Calculated properties

DFT (r2SCAN) run on YPdAl₆ (#123) finished: volume = 19 Å³ per atom
DFT (r2SCAN) run on LaMg₁₆Al₁₂ (#217) finished: volume = 20 Å³ per atom
DFT (r2SCAN) run on Y₄Ir₃Ag (#123) finished: volume = 21 Å³ per atom
DFT (r2SCAN) run on LiIO₂F₂ (#63) finished: volume = 13 Å³ per atom
DFT (r2SCAN) run on CaY₂Ag₃ (#164) finished: volume = 24 Å³ per atom
DFT (r2SCAN) run on CuNpO4 (P21/c) finished: volume = 13 Å³ per atom
DFT (r2SCAN) run on Mg₄Pd₂Cu (#166) finished: volume = 17 Å³ per atom
DFT (r2SCAN) run on HfCo4Si2 (P42/mnm) finished: volume = 12 Å³ per atom
r²SCAN+rVV10 run on K₂UAsS₅ (#36) finished: volume = 27 Å³ per atom
r²SCAN+rVV10 run on CsRb₂BiI₆ (#146) finished: volume = 52 Å³ per atom
DFT (r2SCAN) run on LiCeZrS₄ (#74) finished: volume = 25 Å³ per atom
DFT (r2SCAN) run on ZrW₂Fe₉ (#166) finished: volume = 13 Å³ per atom
DFT (r2SCAN) run on Y2AuGe3 (Fmmm) finished: volume = 21 Å³ per atom
r²SCAN+rVV10 run on C₁₃H₁₀ClNO₃S (#2) finished: volume = 10 Å³ per atom
DFT (r2SCAN) run on Sr3PtAg3 (C2/m) finished: volume = 29 Å³ per atom
DFT (r2SCAN) run on Sc₃Ru₂In (#123) finished: volume = 18 Å³ per atom
DFT (r2SCAN) run on Fe₃Co₃Ga₂ (#47) finished: volume = 12 Å³ per atom
DFT (r2SCAN) run on Hf3VGa2N2 (P3m1) finished: volume = 15 Å³ per atom
DFT (r2SCAN) run on Zr₄C₂PS (#187) finished: volume = 16 Å³ per atom
DFT (r2SCAN) run on YSc₂Ga (#123) finished: volume = 24 Å³ per atom
DFT (r2SCAN) run on Mg4Zn3 (I4/mmm) finished: volume = 18 Å³ per atom
DFT (r2SCAN) run on LaRh₂Ge₂ (#139) finished: volume = 19 Å³ per atom
r²SCAN+rVV10 run on Pm₃TmS₆ (#148) finished: volume = 27 Å³ per atom
DFT (r2SCAN) run on La₆Ge₂VS₁₄ (#143) finished: volume = 24 Å³ per atom